Compound	System	Method	Remark	Result
gaseous WCl2(OH)⁺	triplet, cation of: dichloro(hydroxo)tungsten	ωB97X-D3(BJ)	a ground state's spin is unsure	tungsten–chlorine distance (centre to ligand) 2.191 Å; W–O distance 1.778 Å; bond angle ∠(Cl–W–Cl) 110 deg; θ_min(Cl–W–O) 124 deg; largest Cl–W–O bond angle 126 deg
gaseous WCl2Br	name: bromodichlorotungsten	ωB97X-D3(BJ)	-	tungsten–chlorine distance (centre to ligand) 2.247 Å; W–Br distance 2.388 Å; Br–W–Cl angle 120 deg; bond angle ∠(Cl–W–Cl) 120 deg
gaseous WCl2(OH)	name: dichloro(hydroxo)tungsten	ωB97X-D3(BJ)	-	tungsten–chlorine distance (centre to ligand) 2.269 Å; W–O distance 1.879 Å; bond angle ∠(Cl–W–Cl) 123 deg; Cl–W–O angle 118 deg
gas-phase TS for WCl5 + Si(OH)(OSiH3)3 → W(OSi(OSiH3)3)Cl4 + HCl	doublet path; second reactant: a molecular model of a lone silanol; surface modeled: silica	ωB97X-D3(BJ)	-	d(W–Cl) of the breaking bond 2.60 Å; Mayer bond index of the breaking W···Cl bond 0.52; d(H–O) of the breaking bond 1.29 Å; Mayer bond index of the breaking H···O bond 0.30; r(W–O) for the bond being formed 1.97 Å; Mayer bond order of the forming W-O bond 0.76
the gas-phase protolysis WOCl4 + N2H4 → WO(NH2NH)Cl3 + HCl	-	ωB97X-D3(BJ)	-	length of the reacting W–Cl bond in the first reactant 2.28 Å; first-reactant Mayer bond order for the W–Cl bond that undergoes reaction 1.10; q_Hirshfeld(W) in the first reactant 0.69 e; second reactant's reacting H–N bond length 1.02 Å; MBO of the reacting H–N bond in reactant 2 0.99
encounter complex in the gas-phase protolytic reaction of WO2Cl2 with HCOOH yielding WO2(HCOO)Cl and HCl	spin-zero state	ωB97X-D3(BJ)	-	r(W–Cl) of the scissile bond 2.27 Å; Mayer bond order of the reaction's scissile W–Cl bond 1.08; r(H–O) of the scissile bond 1.00 Å; Mayer bond order of the reaction's scissile H–O bond 0.89; W-O internuclear distance for the bond formed in going from reactants to products 2.40 Å; Mayer bond order of the new W–O bond made by the reaction 0.24
reactant-side complex on the gas-phase pathway from WCl5 + Si(OOH)(OSiH3)3 to W(OOSi(OSiH3)3)Cl4 + HCl	doublet; second reactant: a molecular model of a hydroperoxide; surface modeled: silica	ωB97X-D3(BJ)	-	r(W–Cl) of the scissile bond 2.36 Å; Mayer bond order of the reaction's scissile W–Cl bond 0.94; r(H–O) of the scissile bond 0.99 Å; Mayer bond order of the reaction's scissile H–O bond 0.90; W-O internuclear distance for the bond formed in going from reactants to products 3.12 Å; Mayer bond order of the new W–O bond made by the reaction 0.03
homogeneous gas reaction in which WCl6 and SiH2Cl2 swap ligands to yield WHCl5 and SiHCl3	-	ωB97X-D3(BJ)	-	length of the reacting W–Cl bond in the first reactant 2.27 Å; first-reactant Mayer bond order for the W–Cl bond that undergoes reaction 1.17; q_Hirshfeld(W) in the first reactant 0.57 e; second reactant's reacting Si–H bond length 1.47 Å; MBO of the reacting Si–H bond in reactant 2 0.94; Hirshfeld charge at the Si center of the second reactant 0.35 e
the transition state of the gas-phase ligand exchange WCl6 + Si2H6 → WHCl5 + SiH3SiH2Cl	singlet path	ωB97X-D3(BJ)	-	d(W–Cl) of the breaking bond 2.50 Å; Mayer bond index of the breaking W···Cl bond 0.73; d(Si–H) of the breaking bond 1.59 Å; Mayer bond index of the breaking Si···H bond 0.43; r(W–H) for the bond being formed 1.78 Å; Mayer bond order of the forming W-H bond 0.43
WCl5 + HCl abstraction channel of the gas-phase H + WCl6 reaction	-	ωB97X-D3(BJ)	-	length of the reacting W–Cl bond in the first reactant 2.27 Å; first-reactant Mayer bond order for the W–Cl bond that undergoes reaction 1.17; q_Hirshfeld(W) in the first reactant 0.57 e
the transition state of the gas-phase ligand exchange WCl6 + SiH2Cl2 → WHCl5 + SiHCl3	singlet path	ωB97X-D3(BJ)	-	d(W–Cl) of the breaking bond 2.45 Å; Mayer bond index of the breaking W···Cl bond 0.79; d(Si–H) of the breaking bond 1.55 Å; Mayer bond index of the breaking Si···H bond 0.54; r(W–H) for the bond being formed 1.85 Å; Mayer bond order of the forming W-H bond 0.35
gas-phase protolysis WH2Cp2 + HCl → WH2CpCl + CpH	-	ωB97X-D3(BJ)	-	length of the newly formed W–Cl bond in the first product 2.25 Å; Mayer bond index for the W-Cl bond formed in the first product 1.12; first product's Hirshfeld charge on tungsten 0.28 e; length of the new hydrogen–carbon bond in the second reaction product 1.11 Å; MBO of the newly formed H–C bond in product 2 0.92
protolytic ligand substitution of WCl6(g) with (CH3)2NNH2(g) that produces W(CH3N(CH3)NH)Cl5(g) and releases HCl(g)	-	ωB97X-D3(BJ)	-	length of the reacting W–Cl bond in the first reactant 2.27 Å; first-reactant Mayer bond order for the W–Cl bond that undergoes reaction 1.17; q_Hirshfeld(W) in the first reactant 0.57 e; second reactant's reacting H–N bond length 1.01 Å; MBO of the reacting H–N bond in reactant 2 0.99
homogeneous gas reaction in which WOCl4 and SiH2I2 swap ligands to yield WOCl3I and SiH2ClI	-	ωB97X-D3(BJ)	-	length of the reacting W–Cl bond in the first reactant 2.28 Å; first-reactant Mayer bond order for the W–Cl bond that undergoes reaction 1.10; q_Hirshfeld(W) in the first reactant 0.69 e; second reactant's reacting Si–I bond length 2.41 Å; MBO of the reacting Si–I bond in reactant 2 1.18; Hirshfeld charge at the Si center of the second reactant 0.24 e
the gas-phase ligand exchange WCl6 + AlH3 → WHCl5 + AlH2Cl	-	ωB97X-D3(BJ)	-	length of the reacting W–Cl bond in the first reactant 2.27 Å; first-reactant Mayer bond order for the W–Cl bond that undergoes reaction 1.17; q_Hirshfeld(W) in the first reactant 0.57 e; second reactant's reacting Al–H bond length 1.59 Å; MBO of the reacting Al–H bond in reactant 2 0.95; Hirshfeld charge at the Al center of the second reactant 0.49 e
encounter complex in the gas-phase protolytic reaction of WOCl4 with HCOOH yielding WO(HCOO)Cl3 and HCl	spin-zero state	ωB97X-D3(BJ)	-	r(W–Cl) of the scissile bond 2.37 Å; Mayer bond order of the reaction's scissile W–Cl bond 0.88; r(H–O) of the scissile bond 0.99 Å; Mayer bond order of the reaction's scissile H–O bond 0.89; W-O internuclear distance for the bond formed in going from reactants to products 2.36 Å; Mayer bond order of the new W–O bond made by the reaction 0.26
gaseous WCl2(NMe2)4	-	PBE0-D3(BJ)	-	W-Cl internuclear separation (center-ligand) 2.424 Å; r_min(W–N), centre to ligand 1.965 Å; longest W–N distance from central atom to ligand 1.982 Å; q_IAO of the central W 1.54 e; central-atom W charge from Bader charge analysis 2.67 e
entrance-channel complex of the gas-phase WCl5 + SiH(CH3)3 → WHCl4 + SiCl(CH3)3 exchange reaction	S = 1/2	ωB97X-D3(BJ)	-	r(W–Cl) of the scissile bond 2.30 Å; Mayer bond order of the reaction's scissile W–Cl bond 1.08; r(Si–H) of the scissile bond 1.52 Å; Mayer bond order of the reaction's scissile Si–H bond 0.53; W-H internuclear distance for the bond formed in going from reactants to products 1.90 Å; Mayer bond order of the new W–H bond made by the reaction 0.33
transition state for the gas-phase abstraction reaction WO2Cl2 + H → WO2Cl + HCl	on the doublet surface	ωB97X-D3(BJ)	-	d(W–Cl) of the breaking bond 2.58 Å; Mayer bond index of the breaking W···Cl bond 0.50; r(H–Cl) for the bond being formed 1.39 Å; Mayer bond order of the forming H-Cl bond 0.69
transition state for the gas-phase protolysis reaction WCl5 + N2H4 → W(NH2NH)Cl4 + HCl	doublet path, step 2 of 2	ωB97X-D3(BJ)	-	r(W–Cl) of the scissile bond 3.97 Å; Mayer bond order of the reaction's scissile W–Cl bond 0.06; r(H–N) of the scissile bond 1.20 Å; Mayer bond order of the reaction's scissile H–N bond 0.51; W-N internuclear distance for the bond formed in going from reactants to products 2.11 Å; Mayer bond order of the new W–N bond made by the reaction 1.34
pre-reactive complex in the gas-phase insertion reaction of WCl5 with SiH2 to give W(SiH2Cl)Cl4	S = 1/2	ωB97X-D3(BJ)	-	r(W–Cl) of the scissile bond 2.46 Å; Mayer bond order of the reaction's scissile W–Cl bond 0.56; W-Si internuclear distance for the bond formed in going from reactants to products 3.08 Å; Mayer bond order of the new W–Si bond made by the reaction 0.26; Si-Cl internuclear distance for the bond formed in going from reactants to products 2.25 Å; Mayer bond order of the new Si–Cl bond made by the reaction 0.74
gas-phase reaction WCl5 + Si(OCH3)(OSiH3)3 → W(OSi(OSiH3)3)Cl4 + CH3Cl	second reactant: a molecular model of a methoxy group; surface modeled: silica	ωB97X-D3(BJ)	-	length of the reacting W–Cl bond in the first reactant 2.30 Å; first-reactant Mayer bond order for the W–Cl bond that undergoes reaction 1.10; q_Hirshfeld(W) in the first reactant 0.51 e; second reactant's reacting C–O bond length 1.42 Å; MBO of the reacting C–O bond in reactant 2 0.87; Hirshfeld charge at the C center of the second reactant -0.02 e
the gas-phase abstraction WOCl4 + H → WOCl3 + HCl	-	ωB97X-D3(BJ)	-	length of the reacting W–Cl bond in the first reactant 2.28 Å; first-reactant Mayer bond order for the W–Cl bond that undergoes reaction 1.10; q_Hirshfeld(W) in the first reactant 0.69 e
gas-phase ligand exchange WH2Cp2 + AlCl3 → WH2CpCl + AlCpCl2	-	ωB97X-D3(BJ)	-	length of the newly formed W–Cl bond in the first product 2.25 Å; Mayer bond index for the W-Cl bond formed in the first product 1.12; first product's Hirshfeld charge on tungsten 0.28 e; length of the new aluminum–carbon bond in the second reaction product 2.19 Å; MBO of the newly formed Al–C bond in product 2 2.18; Al Hirshfeld charge (product 2) 0.46 e
homogeneous gas reaction in which WCl6 and Al(C2H5)3 swap ligands to yield W(C2H5)Cl5 and Al(C2H5)2Cl	-	ωB97X-D3(BJ)	-	length of the reacting W–Cl bond in the first reactant 2.27 Å; first-reactant Mayer bond order for the W–Cl bond that undergoes reaction 1.17; q_Hirshfeld(W) in the first reactant 0.57 e; second reactant's reacting Al–C bond length 1.96 Å; MBO of the reacting Al–C bond in reactant 2 1.03; Hirshfeld charge at the Al center of the second reactant 0.57 e
gaseous WCl2Br3⁻	triplet, anion of: tribromodichlorotungsten	ωB97X-D3(BJ)	-	tungsten–chlorine distance (centre to ligand) 2.277 Å; distance from the W centre to the nearest ligand Br atom 2.422 Å; maximum W–Br distance (central atom to ligand) 2.530 Å; smallest angle between two W–Br bonds at the same W atom 90 deg; maximum bond angle θ(Br-W-Br) 179 deg; θ_min(Br–W–Cl) 90 deg
prereaction complex for WCl5(g) + SiH(NH2)3(g) → WHCl4(g) + SiCl(NH2)3(g)	doublet; second reactant: a molecular model of a hydride on nitride; surface modeled: silicon nitride	ωB97X-D3(BJ)	-	r(W–Cl) of the scissile bond 2.33 Å; Mayer bond order of the reaction's scissile W–Cl bond 1.03; r(Si–H) of the scissile bond 1.47 Å; Mayer bond order of the reaction's scissile Si–H bond 0.98; W-H internuclear distance for the bond formed in going from reactants to products 3.68 Å; Mayer bond order of the new W–H bond made by the reaction 0.00
first-order saddle point on the gas-phase ligand-exchange pathway from WCl6 + Zn(C2H5)2 to W(C2H5)Cl5 + Zn(C2H5)Cl	on the singlet potential energy surface	ωB97X-V	-	d(W–Cl) of the breaking bond 2.45 Å; Mayer bond index of the breaking W···Cl bond 0.79; d(Zn–C) of the breaking bond 2.05 Å; Mayer bond index of the breaking Zn···C bond 0.69; r(W–C) for the bond being formed 3.31 Å; Mayer bond order of the forming W-C bond 0.33
homogeneous gas reaction WOCl4 + CH3 → WOCl3 + CH3Cl (abstraction route)	-	ωB97X-D3(BJ)	-	length of the reacting W–Cl bond in the first reactant 2.28 Å; first-reactant Mayer bond order for the W–Cl bond that undergoes reaction 1.10; q_Hirshfeld(W) in the first reactant 0.69 e
the gas-phase reaction WCl5 + SiF(OH)(OSiH3)2 → W(OSiF(OSiH3)2)Cl4 + HCl	second reactant: a molecular model of a silanol beside a fluoride; surface modeled: silica	ωB97X-D3(BJ)	-	length of the reacting W–Cl bond in the first reactant 2.30 Å; first-reactant Mayer bond order for the W–Cl bond that undergoes reaction 1.10; q_Hirshfeld(W) in the first reactant 0.51 e; second reactant's reacting H–O bond length 0.96 Å; MBO of the reacting H–O bond in reactant 2 0.93
the reactant complex of the gas-phase reaction WCl5 + Si(CH3)(OSiH3)3 → W(CH3)Cl4 + SiCl(OSiH3)3	doublet; second reactant: a molecular model of a methyl; surface modeled: a low-k organosilicate	ωB97X-D3(BJ)	-	r(W–Cl) of the scissile bond 2.33 Å; Mayer bond order of the reaction's scissile W–Cl bond 0.99; r(Si–C) of the scissile bond 1.83 Å; Mayer bond order of the reaction's scissile Si–C bond 1.28; W-C internuclear distance for the bond formed in going from reactants to products 4.37 Å; Mayer bond order of the new W–C bond made by the reaction 0.00
homogeneous gas reaction WO2Cl2 + CH3 → WO2Cl + CH3Cl (abstraction route)	-	ωB97X-D3(BJ)	-	length of the reacting W–Cl bond in the first reactant 2.25 Å; first-reactant Mayer bond order for the W–Cl bond that undergoes reaction 1.09; q_Hirshfeld(W) in the first reactant 0.78 e